Ba2 Br1 O7 Si2 V1 (P4bm, #100) / a learned potential, Reuss's bound at 300 K, on a structure that the potential relaxed and DFT didn't / bulk modulus in the Reuss approximation at room temperature computed with a machine-learned force field: 92 GPa
Sr2Mn3O8 (C2/m) / PET-OMat, Reuss's bound at 300 K (on a structure that the potential relaxed and DFT didn't) / bulk modulus in the Reuss approximation at room temperature computed with a machine-learned force field: 106 GPa
Bi2 Cs4 Hg1 (R-3m, #166) / a learned potential, Reuss's bound at 300 K, on a structure that the potential relaxed and DFT didn't / bulk modulus in the Reuss approximation at room temperature computed with a machine-learned force field: 10.2 GPa
Hg1 Sc2 Se4 (Fd-3m, #227) / a learned potential, Reuss's bound at 300 K, on a structure that the potential relaxed and DFT didn't / bulk modulus in the Reuss approximation at room temperature computed with a machine-learned force field: 68.5 GPa
Na1 O6 Sc1 Si2 (C2/c, #15) / PET-OMAD, Reuss's bound at 300 K (on a structure that the potential relaxed and DFT didn't) / bulk modulus in the Reuss approximation at room temperature computed with a machine-learned force field: 98 GPa
NbO (Pm-3m) / PET-OMAD, Reuss's bound at 300 K (on a structure that the potential relaxed and DFT didn't) / bulk modulus in the Reuss approximation at room temperature computed with a machine-learned force field: 229 GPa
Al1 Na1 S2 (R-3m, #166) / a learned potential, Reuss's bound at 300 K, on a structure that the potential relaxed and DFT didn't / bulk modulus in the Reuss approximation at room temperature computed with a machine-learned force field: 63.3 GPa
Cr1 F4 Na2 (P2_1/c, #14) / a learned potential, Reuss's bound at 300 K, on a structure that the potential relaxed and DFT didn't / bulk modulus in the Reuss approximation at room temperature computed with a machine-learned force field: 44.1 GPa